hybrid DFT (HSE06) run on monoclinic ZrO2, complex formed by a substitutional Ti impurity at the Zr site and a substitutional Ge impurity at the Zr site (TiZr–GeZr), in its lowest form at each charge (remark: not checked against measurements) finished: lowest principal value of the elastic dipole (positive if it expands the crystal) (charge -2, Fermi level at the valence band top) = -0.8 eV, middle principal value of the elastic dipole (positive if it expands the crystal) (charge -2, Fermi level at the valence band top) = 1.9 eV, highest principal value of the elastic dipole (positive if it expands the crystal) (charge -2, Fermi level at the valence band top) = 10.5 eV
DFT-PBEsol run on boundary diffusion of O in fcc Ag along the Σ11 (113)[1-10] symmetric tilt boundary (remark: the same calculation in r2SCAN missed its lab check) finished: segregation energy from its most stable site in bulk Ag (negative if bound) = -0.63 eV
ωB97X-D3(BJ) run on reactant complex for gas-phase abstraction from Al(CH3)2Cl by GeH3 to give Al(CH3)2 and GeH3Cl, doublet finished: Al-Cl distance (bond that the reaction breaks) = 2.14 Å, Al-Cl Mayer bond order (bond that the reaction breaks) = 1.06, Ge-Cl distance (bond that the reaction forms) = 3.46 Å, Ge-Cl Mayer bond order (bond that the reaction forms) = 0.06
r²SCAN+rVV10//rev-vdW-DF2 run on reaction AlH3(N(CH3)3)* → AlH2(N(CH3)3)* + H* on Al-terminated γ-TiAl(110) precovered with 6.6 I per nm², 1.37 nm² cell (remark: the same calculation in rev-vdW-DF2 missed its lab check on clean surfaces' barriers; the surface itself rearranges; the layer rearranges into a higher form than its reference, and a lower one may exist; may include a further rebuilding of the surface; any barrier to entering the layer is left out; no saddle was found on the path; the slab's lower magnetic state isn't used) finished: energy of the proposed path's top relative to the gas-phase reactant = -1.28 eV
DFT (r2SCAN) run on wurtzite GaN (P63mc), F on N's site next to Mg on Ga's site, in its lowest form at each charge (remark: one charge would lose its carrier to a band; not checked against measurements) finished: transition level above valence band (+1/-1) = 2.46 eV, pressure coefficient of the transition level's height above the valence band (+1/-1) = -1 meV/GPa, pressure coefficient of the transition level's depth below the conduction band (+1/-1) = 36 meV/GPa
PBEsol on HSE06 geometries run on alpha-quartz SiO2 (P3221, no. 154), complex formed by an interstitial Li atom and a substitutional N impurity at the O site (Li_i–N_O), charge -1, spin 1/2, about C1 symmetry, nucleus: Si with 4 O at 1.60 to 1.62 Å, 3.14 Å from the atom with the most spin (remark: this charge is never the stable one; the isotropic part lacks core polarization) finished: isotropic ²⁹Si hyperfine coupling a = -36.7 MHz, axial ²⁹Si hyperfine coupling b (A∥ = a + 2b) = -1.26 MHz
r²SCAN + Landauer transport run on Co substituting for Ru at the Σ9 (221)[1-10] symmetric tilt grain boundary in CsCl-type RuAl, 1.25 solute atoms per nm² (remark: this method missed its lab check on pure metals' clean boundaries; what a magnetic solute adds depends strongly on the functional; may not be converged) finished: specific resistance of one spin channel alone (spin up) = 2.16 fΩ m², specific resistance of one spin channel alone (spin down) = 2.05 fΩ m²
hybrid DFT (HSE06) run on Si vacancy near the Si4O5N2/Si(001) interface, 1.0 Å into the Si from interface 1, at a site bonded to 1 O + 3 Si (remark: one site in one model; this method missed its lab check) finished: isotropic Si-29 hyperfine coupling of the atom with the most spin (charge state +1) = -219.5 MHz